Computed values

According to r2SCAN+rVV10, a C atom (bonded to 3 H and C; one of 2 alike) of intact adsorbed iPrOH on clean m-HfO2(001) (at a coverage of 0.95/nm²) (remark: the surface is metastable, as it has a lower form; at best metastable, as a reacted form is lower; a bond of the surface opens) has an internuclear distance of the carbon-hydrogen bond of 1.09 Å, a d(C–C) of 1.51 Å and a perpendicular height above the outermost heavy atom of the adsorbate-free substrate of 2.5 Å.
At the r2SCAN+rVV10 level, a C atom (in C4H9O2Sb; bonded to H, O and C) of the adsorbed product of the step O-Sb(OEt)2* + H → O-Sb(OEt)(OCHMe)* + H2 (earlier: Sb(OEt)3 binds at O-H and loses OEt as EtOH) on (101)-oriented α-cristobalite SiO2 with a single-silanol surface concentration of 4.9 × 10¹⁴ cm⁻² (at a coverage of 0.61/nm²) (remark: the product may have lower forms) shows an internuclear distance of the carbon-hydrogen bond of 1.08 Å, an internuclear distance of the carbon-oxygen bond of 1.36 Å, a d(C–C) of 1.48 Å and a perpendicular height above the outermost heavy atom of the adsorbate-free substrate of 1.7 Å.